DFT results

[PET-MAD-S 1.6 (machine-learned potential)] lithia in Fm-3m, +1% (111) biaxial strain: total energy per atom referenced to zero strain = 1.027 meV/atom, mean in-plane stress (negative in compression) = 2.073 GPa
[MACE-MPA-0 (machine-learned potential)] Cd2 Mo1 O7 Si1 in Cm, -3% strain applied along the [010] axis: total energy per atom referenced to zero strain = 2.138 meV/atom, tension-positive uniaxial stress = -1.574 GPa
[GGA-PBEsol] titania-II in Pbcn, +2.4% (010) biaxial strain: total energy per atom referenced to zero strain = 12.79 meV/atom, mean in-plane stress (negative in compression) = 8.626 GPa
[rigid-ion Morse (force field)] ordered Sn0.5Si0.5O2 in I41md, +1% strain applied along the [001] axis: total energy per atom referenced to zero strain = 1.329 meV/atom, tension-positive uniaxial stress = 4.065 GPa
[GGA-PBEsol] Br1 C2 Y3 in P-3m1, -0.75% (0001) biaxial strain: total energy per atom referenced to zero strain = 1.853 meV/atom, mean in-plane stress (negative in compression) = -1.731 GPa
[DFT-LDA] ordered GaP0.5As0.5 in P3m1, +3% (0001) biaxial strain: total energy per atom referenced to zero strain = 21.20 meV/atom, mean in-plane stress (negative in compression) = 5.119 GPa
[MACE-MPA-0 (machine-learned potential)] ordered Ge0.125Si0.875 in P-43m, -1% strain applied along the [111] axis: total energy per atom referenced to zero strain = 1.039 meV/atom, tension-positive uniaxial stress = -1.577 GPa
[PET-MAD-S 1.6 (machine-learned potential)] Ga1 N3 Sc1 Y1 in P3m1, -1% strain applied along the [11-20] axis: total energy per atom referenced to zero strain = 0.612 meV/atom, tension-positive uniaxial stress = -1.820 GPa